Calculated properties

* one adsorbed tungsten atom at a step with a triangular microfacet (B type) on the (111) surface of rhodium: r²SCAN+rVV10 (remark: this method missed its lab check on barriers; the adatom is metastable, as it's lower once it enters or rearranges the surface; the slab's magnetism may be an artefact) activation energy for adatom hopping on the upper terrace 0.454 eV, diffusion barrier for hopping along the lower step edge 0.546 eV, E_hop for descent over the step (from the upper edge) 0.921 eV, step-edge (Ehrlich–Schwoebel) barrier for interlayer hopping, descent saddle minus terrace saddle 0.938 eV, step-descent barrier by exchange, from the upper step edge 0.064 eV, ES barrier for descent by exchange, E_saddle(step) − E_saddle(terrace) 0.081 eV